First-principles data

Compound & System & Method & Remark & Free-surface segregation energy from a substitutional site in bulk WSi2 (negative if bound) (solute left where the cleavage finds it) [eV] \\
\hline
S_Si at the (114)[11̄0] symmetric tilt grain boundary in C11b WSi₂ & one solute atom per 0.82 nm² & r2SCAN & not checked against measurements & -2.82 \\